Computed values

compound  case  functional  Ir-Ir bond length (min) [angstrom]  longest Ir-Ir bond distance [angstrom]  bond length between surface Ir and adsorbate F [angstrom]
0.25 ML O(fcc)/Ir(111)-(2×2)  surface Ir atom (bonded to 9 Ir, and to F of the adsorbate; 1.2 Å below the adsorbate-free surface's top heavy atom) beside adsorbed atomic F, coverage 0.98 × 10¹⁴ cm⁻²  r2SCAN+rVV10  2.69  2.74  1.94